Simulation summary

1. a-InZnO (In:Zn = 2:1), In atom (with a share of the trapped electrons; neighbours O at 2.16, 2.17 and 2.19 Å; H at 1.91 Å; nearest metal In at 2.91 Å; 1.56 Å from the defect) at an O vacancy with one H 2.5 Å away (charge -1; as H on metal; the missing O was bonded to 4 In; the metals nearest to the vacant site are In at 1.6 Å, In at 1.9 Å, In at 2.4 Å, In at 2.6 Å and Zn at 3.6 Å): LAK ΔSCF on r²SCAN geometries (remark: not checked against measurements; a learned potential made the glass; it may ionize in a larger cell; metals trap two of the electrons, and in HSE06 such forms are almost never as stable as charge +1; without the cell's charged background, about 0.2 eV higher per unit of positive charge) ΔE_B(In 3d) with respect to the pristine-film In average -0.46 eV
2. SnO₂ in non-crystalline form, one N2 molecule, at one cell's lowest site, centred 2.13 Å from the nearest atom of the undisturbed glass, closest contact N to Sn 2.26 Å, at rest: r²SCAN+rVV10 (remark: a learned potential made the glass; for the intact gas, which may also react with the glass) highest harmonic vibrational wavenumber of the guest in the rigid glass 2480 cm^-1, 2nd highest harmonic vibrational wavenumber of the guest in the rigid glass 380 cm^-1, 3rd highest harmonic eigenfrequency of the guest with the glass immobilised 330 cm^-1, ω_harm of the guest (4th highest mode, fixed host) 300 cm^-1, ω_harm of the guest (5th highest mode, fixed host) 230 cm^-1, ω_harm of the guest (6th highest mode, fixed host) 200 cm^-1
3. Sb₂Te₃, Te PKA, tetradymite structure, bonded to 3 Sb, 140-atom cell at 0 K, at r2SCAN+rVV10's lattice, kicked along [0.93 -1 0.07 0.06], 19° from pointing at a bonded neighbour, on a line that passes 1.0 Å from the Sb atom 2.8 Å ahead, one trajectory after a recoil of 18.8 eV: HSE06 on r²SCAN geometries (remark: not checked against measurements) total formation energy of the relaxed residual defects 3.05 eV
4. Re [P6₃/mmc, #194], substrate-free layer, 0.63 nm thick, parallel to the (101̄1) plane, 6 atomic layers, both faces Re-terminated and cut 0.35 Å above the next layer: r²SCAN N(E_F) 1.08 states/(eV atom)
5. GeSe₂ in non-crystalline form, one Xe atom, at one cell's lowest site, centred 3.31 Å from the nearest atom of the undisturbed glass, closest contact Xe to Se 3.61 Å, at rest: r²SCAN+rVV10 (remark: a learned potential made the glass) highest harmonic vibrational wavenumber of the guest in the rigid glass 70 cm^-1, 2nd highest harmonic vibrational wavenumber of the guest in the rigid glass 60 cm^-1, 3rd highest harmonic eigenfrequency of the guest with the glass immobilised 50 cm^-1
6. RuO₂ [P4₂/mnm, #136], N at a vacancy trap on the O sublattice, N next to 3 Ru, including the vacancy's formation, N taken from N2 gas, removed O referred to the pure element: r²SCAN+rVV10 on rescaled r²SCAN geometries (remark: not checked against measurements; run without spin, though r2SCAN would give the crystal moments) dissolution energy neglecting zero-point vibrations 2.46 eV, E_sol incl. r2SCAN ZPE 2.49 eV
7. the aqueous cleavage of the Al-N bond of AlCl2(H2O)-NHAl(OH)2(H2O) (a cluster model of AlN) by H2O2 (keeping its O-O bond), 3 further explicit waters, etchant at 1 mol/L, a path on which the metal first binds the new group: ωB97M-V/SMD//B3LYP-D4 (remark: this method missed its lab check; the change with temperature is unreliable; the metal has fewer neighbors than in many solids, so may react far more easily than its film; the metal may hold too few waters; ωB97M-V's barriers on metals are below measured ones; forms with a further bridge, which can be much lower, were left out) Δ‡G at 80 °C (greatest increase from the reactants or any preceding local minimum) 77.7 kJ/mol, common logarithm of the transition-state theory (TST) rate per bond per second in 1 molar etchant at 80 °C 1.4
8. amorphous InGaZnO_x (In/Ga/Zn molar ratio 4/2/3), O atom (bonded to 4 In; 2.92 Å from the defect) at an O vacancy (charge 0; the missing O was bonded to 2 In and 1 Zn; nearest metals In at 1.8 Å, Zn at 2.0 Å, In at 2.1 Å, In at 3.5 Å and Ga at 3.5 Å): r²SCAN (remark: such values missed their lab check; a learned potential made the glass) ¹⁷O quadrupole coupling C_Q (eQV_zz/h) 1.97 MHz, asymmetry parameter of the nuclear quadrupole interaction 0.36